formula  system  functional  remark  lattice period along the armchair axis [Å]  zigzag-direction cell parameter [Å]  thickness from atomic positions (z_max − z_min) [Å]  armchair component of the polar cation displacement [Å]  electrostatic potential offset of the upper vacuum from the lower vacuum [V]
SnS-type SnSiSSe monolayer with Si and S on top and Sn and Se on the bottom  relaxed from a polar start  DFT-r2SCAN  not checked against measurements; another form is lower than the polar one  5.013  3.640  2.76  0.802  -0.995